When an O atom (bonded to 1 In, 2 Ga and 1 Zn; 3.71 Å from the defect) at interstitial H (charge -1; as H on metal; nearest metals Ga at 1.7 Å, In at 2.0 Å, In at 2.7 Å, Ga at 3.1 Å and Ga at 3.1 Å) in melt-quenched amorphous InGaZnO₄ (quench rate 270 K/ps) is calculated with DFT-r2SCAN (remark: not checked against measurements; a learned potential made the glass; usually not the lowest form at this charge; without the cell's charged background, about 0.2 eV higher per unit of positive charge; with the core hole its sign may differ), the initial-state chemical shift of the O 1s binding energy from its mean in the defect-free film is 0.34 eV and the initial-state chemical shift of the O 1s XPS binding energy from the same atom's defect-free value is -0.36 eV.